Simulation summary

With r2SCAN meta-GGA, we obtain for Be-Hf co-doped wurtzite AlN with 25% Be and 25% Hf on the cation sites (zero stress, single Al24Be12Hf12N48 SQS, homogeneous polarization switching via the nonpolar h-BN-like phase) (remark: not checked against measurements) a ferroelectric switching barrier of 148.9 meV per formula unit, an energy offset of the reversed-polarization state from the starting state, without dopant migration of 10.9 meV per formula unit and a spontaneous polarization Ps (half the switched charge along c) of 106.0 μC cm⁻². With HSE06 on r2SCAN+rVV10 geometries, we obtain for Al,Gd-codoped polar orthorhombic (Pca2_1) Hf0.5Zr0.5O2 with Al on 3.12% and Gd on 3.12% of the cation sites and compensating vacancies on 1.56% of the O sites (zero stress, single Hf15Zr15AlGdO63 SQS, homogeneous polarization switching via Pbcm, O ions crossing the cation planes) (remark: not checked against measurements) a ferroelectric switching barrier of 162.2 meV per formula unit.